Simulation summary

formula, symmetry, functional, mean distance from the Nb site to its 2 nearest neighbours [Å]
TaNb2N, C2/m, r2SCAN, 2.120